We ran r2SCAN on the (20$\bar{1}$) surface plane of MgSiAsP [Cc] and found that its surface energy σ is 0.82 J/m2. When the (010) surface of Ti2B3 [Cmcm] is calculated with r2SCAN, the surface energy σ is 2.47 J/m2. We ran r2SCAN on the (101) surface plane of chalcopyrite-type CuPN$_{2}$ (remark: may be polar) and found that its surface energy σ is 1.77 J/m2. We ran PBEsol on the (110) surface plane of AuLi$_{6}$ [Cmcm] and found that its surface energy σ is 0.53 J/m2. We ran r2SCAN on the (112) surface plane of K$_{4}$TeO$_{5}$ [I4] (remark: may be polar) and found that its surface energy σ is 0.51 J/m2. We ran r2SCAN on the (100) surface plane of germanium disulfide (GeS$_{2}$) [I$\bar{4}$2d] and found that its surface energy σ is 0.53 J/m2. When the (01-2) surface of VSb3O7 [P-1] is calculated with r2SCAN+rVV10 (remark: perhaps lowered by a distortion), the surface energy σ is 0.47 J/m2. We ran PBEsol on the (100) surface of Y2AlGe3 [Pnma] and found that its surface energy σ is 0.97 J/m2. We ran r2SCAN on the (301) surface of Mg4ZnSe5 [P21] and found that its surface energy σ is 0.48 J/m2. When the (001) surface plane of Ag$_{3}$Zr$_{2}$ [P4/nmm] is calculated with r2SCAN, the surface energy σ is 1.44 J/m2. When the (010) surface of Ag2HgGeS4 [Pc] is calculated with r2SCAN+rVV10, the surface energy σ is 0.31 J/m2. When the (10-10) surface of BaCu2GeS4 [P3121] is calculated with r2SCAN, the surface energy σ is 0.57 J/m2. When the (013) surface plane of Bi$_{6}$Ca$_{5}$O$_{8}$Cl$_{12}$ [Immm] is calculated with r2SCAN, the surface energy σ is 0.58 J/m2. We ran r2SCAN+rVV10 on the (211) surface plane of chalcopyrite zinc tin arsenide and found that its surface energy σ is 0.83 J/m2. We ran r2SCAN+rVV10 on the (2$\bar{1}$$\bar{1}$2) surface plane of Tl$_{6}$TeS$_{2}$ [P31m] and found that its surface energy σ is 0.32 J/m2. We ran r2SCAN on the (11$\bar{1}$) surface plane of Ti$_{5}$N$_{2}$ [C2/c] and found that its surface energy σ is 2.40 J/m2. When the (101) surface plane of Ga$_{16}$Pd$_{3}$Y$_{4}$ [P4/mmm] is calculated with PBEsol, the surface energy σ is 1.13 J/m2. We ran r2SCAN+rVV10 on the (001) surface plane of ZnMg$_{2}$Sc$_{2}$ [I4/mmm] and found that its surface energy σ is 0.87 J/m2. When the (100) surface plane of dysprosium aluminate perovskite is calculated with r2SCAN+rVV10, the surface energy σ is 2.00 J/m2. When the (110) surface plane of La$_{4}$Sr$_{3}$O$_{9}$ [Cc] is calculated with r2SCAN, the surface energy σ is 0.98 J/m2. We ran r2SCAN on the (111) surface plane of Zr$_{3}$ScO [Pm$\bar{3}$m] and found that its surface energy σ is 1.57 J/m2. We ran r2SCAN on the (11-24) surface of AlGeO3 [P-31m] and found that its surface energy σ is 1.60 J/m2. We ran r2SCAN+rVV10 on the (211) surface of La4O [Pm-3m] and found that its surface energy σ is 0.94 J/m2. When the (103) surface of CuBe2GaTe4 [I-4] is calculated with r2SCAN, the surface energy σ is 0.50 J/m2. We ran r2SCAN on the (100) surface plane of Co$_{2}$CaO$_{4}$ [Pnma] (non-spin-polarized) and found that its surface energy σ is 1.54 J/m2. We ran r2SCAN on the (001) surface plane of orthorhombic barium metasilicate and found that its surface energy σ is 0.48 J/m2. We ran r2SCAN on the (112) surface plane of BeCu$_{2}$GeSe$_{4}$ [I$\bar{4}$2m] and found that its surface energy σ is 0.44 J/m2. When the (103) surface plane of Y$_{3}$GeSe$_{2}$ [Immm] is calculated with r2SCAN, the surface energy σ is 0.70 J/m2. When the (0001) surface plane of Ag$_{2}$CaTe$_{2}$ [P$\bar{3}$m1] is calculated with r2SCAN, the surface energy σ is 0.34 J/m2. We ran r2SCAN on the (20-1) surface of Ta12MoO33 [C2] (remark: may be polar) and found that its surface energy σ is 1.18 J/m2. We ran r2SCAN+rVV10 on the (0001) surface of SrNi2Si [P63/mmc] (no spin) and found that its surface energy σ is 1.25 J/m2. We ran r2SCAN on the (310) surface plane of Ti$_{4}$ScN$_{4}$ [I4/m] and found that its surface energy σ is 1.61 J/m2.